Compound  Space group  Theory  Remark  Formation energy [eV/atom]
MgPb3Se3Te  #160  mBEEF  -  -0.60
Ti2MoSn  #40  WC  doubtful: it includes the strain energy of another functional's geometry  -0.27
Hg2Zn5S5Te2  #160  PET-OMat-S (machine-learned potential)  -  -0.47
FrInTe2  #194  DFT (PBEsol)  -  -0.54
Sn2GeSi  #115  r2SCAN meta-GGA  -  0.09
FrRbSe4  #12  HSE06 hybrid DFT  doubtful: it relaxed to a cell whose proportions differ from the given one's by over 8%  -0.60
Ta2HfSi3C6  #156  optB86b-vdW  -  -0.02
CuHg2GaS4  #121  BLYP  -  -0.45